Computed values

Within PBEsol ΔSCF on r2SCAN+rVV10 geometries, a C atom (in C2H6AlO3; bonded to 3 H and Al) of the adsorbed product of the step O-AlMe2* + O3 → O-AlMe(CH2-OOOH)* (earlier: AlMe3 monomer binds at O-H and loses Me as CH4) on α-cristobalite SiO₂(101) slab with single (Q3) silanols at a coverage of 4.9 nm⁻² (adsorbed at a surface density of 0.61 × 10¹⁴ per cm²) (remark: its lab check passed, but had no case like this; the product may have lower forms) is found to have a BE(C 1s) relative to E_vac of the surface prior to adsorption (single-line experimental calibration) of 289.45 eV.